First-principles data

1. NbNi2Al3 (P4/mmm), (110) surface, 4.0 Å film: TM E_vac − E_F 4.5 eV
2. BaAuIn2Si (I4mm), (100) surface, 9.2 Å film: mBEEF E_vac − E_F 3.7 eV
3. TiNb (P4/nmm), (001) surface, 12.8 Å film: DFT-r2SCAN E_vac − E_F 3.3 eV
4. (001) intermetallic Sc5ZrRu6 surface (Immm), 13.5 Å slab: DFT-HSE06 E_vac − E_F 4.0 eV
5. Sc2SbTe (R-3m), (11-20) surface, 6.2 Å film: r2SCAN+SOC E_vac − E_F 3.7 eV
6. BaSrRhGe (barium strontium rhodium germanide) (R3m), (11-20) surface plane, 8.6 Å slab: HSEsol+SOC E_vac − E_F 2.7 eV
7. Sc4HfN5 (scandium hafnium nitride) (Immm), (010) surface plane, 8.9 Å slab: r2SCAN+SOC (remark: doubtful) E_vac − E_F 2.2 eV
8. intermetallic YAg2In, thin film exposing the (110) face, roughly 10 angstroms thick: DFT-r2SCAN E_vac − E_F 3.9 eV
9. ScInAl (P-6m2), (11-20) surface, 11.6 Å film: DFT (LDA) E_vac − E_F 4.4 eV
10. Ta2WTiC4 (tantalum tungsten titanium carbide) (I-4m2), (100) surface plane, 6.6 Å slab: r2SCAN+SOC E_vac − E_F 3.6 eV
11. (100) intermetallic ZrMo4 surface (I4/m), 7.2 Å slab: DFT-r2SCAN E_vac − E_F 4.3 eV
12. Zr3TiTe8 (zirconium titanium telluride), bismuth dopant on a tellurium site (next to 1 Ti and 2 Zr) in a sheet, on 1 of 24 sublattice sites: DFT-r2SCAN E_vac − E_F 5.1 eV
13. (001) intermetallic Fe4Pt3Pd2 surface (C2/m), 7.7 Å slab: TM E_vac − E_F 4.8 eV
14. CrI3, Mn substituting for Cr in a sheet, 1 in 8: DFT-PBEsol E_vac − E_F 5.2 eV
15. (11-20) intermetallic Cu4Al3 surface (R3m), 6.8 Å slab: DFT-PBEsol E_vac − E_F 4.4 eV
16. intermetallic Hf2CoNi6, thin film exposing the (001) face, approximately 12 Å thick, indexed in the ordered unit cell, with Pt on the outermost Ni sites: WC E_vac − E_F 5.3 eV
17. Co2ZnSn4 (R-3m), (10-11) surface, 3.6 Å film: DFT-r2SCAN E_vac − E_F 4.4 eV
18. Ti3VC2N2 (C2/m), (010) surface, 7.5 Å film: DFT (LDA) E_vac − E_F 3.7 eV
19. CaY4Pt5 (P4/mmm), (101) surface, 10.2 Å film: DFT-PBEsol E_vac − E_F 3.7 eV
20. (001) intermetallic Ca5Pd2 surface (C2/c), 11.3 Å slab: DFT (LDA) E_vac − E_F 3.1 eV
21. (110) intermetallic Sc2RuNi surface (P4/mmm), 11.2 Å slab: DFT (LDA) E_vac − E_F 3.7 eV
22. Fe4Ir, (110) film, about 9 Å thick ({310} on the underlying cubic axes): DFT-HSE06 E_vac − E_F 3.6 eV
23. Ir2MnTe6 (iridium manganese telluride), thin film exposing the (010) face, thickness ≈ 8 Å, indices referred to the ordered cell: DFT (LDA) E_vac − E_F 4.8 eV
24. (010) intermetallic Ti5Nb surface (Amm2), 9.8 Å slab: MS0 E_vac − E_F 3.3 eV
25. (10-10) Ti3Pd3Ge2Si surface (P-62m), 22.6 Å slab: DFT (LDA) E_vac − E_F 4.0 eV
26. Au3Sn2Sb (gold tin antimonide), thin film exposing the (110) face, approximately 13 Å thick, indexed in the ordered unit cell, with Si on the outermost Sn sites: HISS E_vac − E_F 5.0 eV
27. (101) intermetallic Ti3Bi surface (I4/mcm), 11.8 Å slab: DFT-r2SCAN E_vac − E_F 4.0 eV
28. (010) intermetallic Ba4SrAu surface (P2_1/m), 8.4 Å slab: DFT-HSE06 E_vac − E_F 2.2 eV
29. CoPdNi2 (I-4m2), (100) surface, 3.6 Å film: DFT-r2SCAN E_vac − E_F 4.9 eV
30. (311) intermetallic CrIr3 surface (Pm-3m), 4.6 Å slab: DFT-PBEsol E_vac − E_F 5.1 eV
31. Pd2AsTe (P21/c), (100) surface, 8.1 Å film: HSE12s E_vac − E_F 4.9 eV
32. Sc2Pt4AlGe (Amm2), (010) surface, 7.0 Å film: r2SCAN+SOC E_vac − E_F 3.9 eV